Formula & Space group & System & Functional & Remark & Result \\
\hline
GaSe (gallium monoselenide) & - & two-dimensional (2D) nanosheet & HSE06@PBE & - & CBM depth below vacuum 3.69 eV \\
Sr2SnZrO6 & P4/mmm & - & optB88-vdW & - & calculated bandgap 2.44 eV \\
NbVCN & P4/mmm, no. 123 & +2.4% biaxial strain in (001), no Poisson relaxation & DFT-PBEsol & - & DOS within ~0.2 eV of E_F 0.622 states/eV per atom; average v_F 4.952 10⁵ m/s; ΔE vs. the undeformed cell 27.68 meV atom⁻¹; average in-plane normal stress (+ tensile, − compressive) 17.88 GPa \\
GaIn5Te2Se4 & P3m1, no. 156 & +3.6% biaxial strain in (0001), no Poisson relaxation & PBE+D3(BJ) & doubtful & ΔE vs. the undeformed cell 17.89 meV atom⁻¹ \\
Fe4LiNa3O8 & P1, no. 1 & - & DFT-r2SCAN & - & magnetic moment 0.00 Bohr magnetons per atom \\
ZnHgCd2S4 & P3m1, no. 156 & ordered, space group P3m1, 40% unlike pairs & DFT-PBEsol & - & a 4.040 Å; c-axis lattice parameter 13.31 Å; mass density 5.463 g/cc; average nearest-neighbour interatomic distance 2.450 Å \\
Ta2LiKO6 & R32, no. 155 & under an applied pressure of 4.5 GPa & DFT-PBE & - & calculated bandgap 2.64 eV \\
Ba3ZrTi2O9 & P4mm & +1% uniaxial strain along [100] & rigid-ion Morse (force field) & - & atomic volume 13.6 Å³ per atom \\